ωB97X-D3(BJ) run on the reactant complex of the gas-phase protolysis BCl3 + (CH3)3CNH2 → BCl2NHC(CH3)3 + HCl, singlet finished: r(B–Cl) of the scissile bond = 1.85 Å, Mayer bond order of the reaction's scissile B–Cl bond = 1.15, r(H–N) of the scissile bond = 1.02 Å, Mayer bond order of the reaction's scissile H–N bond = 0.92, r_B–N (bond formed during the reaction) = 1.63 Å, Mayer bond order for the boron–nitrogen bond established in the course of the reaction = 0.82